cubic RuAl (space group Pm-3m), Ta_Al defect by r2SCAN (remark: not checked against measurements) → dissolution energy of Ta with elemental bulk Ta and Al as reference states -0.56 eV
silver interstitial in amorphous Ta50C25N25, inserted into the largest voids, then relaxed, average over sites by PBEsol on r2SCAN geometries (remark: not checked against measurements; a learned potential made the glass; the glass settled further at some sites) → solution energy referenced to bulk Ag 1.64 eV